First-principles data

compound  symmetry  functional  mean Bader charge (Ba) [e]  mean Bader charge (Nb) [e]  mean Bader charge (S) [e]
hexagonal BaNb₃S₆  P6₃/mcm  r2SCAN  1.55  1.62  -1.07